formula; space group; method; remark; result
I3Mo; P6_3/mcm, #193; r²SCAN+U; -; volume per atom 41 Å³/atom
SrCoPd4; Cmmm; r2SCAN; the magnetic order is undecided; net magnetization 0.5 Bohr magnetons per atom
BeH4O4P2; I-42d, #122; r²SCAN+rVV10; -; ΔEf -1.4 eV/atom
La2CeO5; Pbam; r2SCAN; -; volume per atom 15 Å³/atom